| Crystal | Symmetry | System | Functional | Net spin on all the O atoms [electrons] | Net spin on all the Pt atoms [electrons] | Net spin on all the Zr atoms [electrons] |
|---|---|---|---|---|---|---|
| monoclinic zirconium oxide | P2₁/c | Pt-for-Zr substitution, defect charge +1, electron spin 1/2, point symmetry ~C1 | r2SCAN on HSE06 geometries | 0.69 | 0.33 | -0.01 |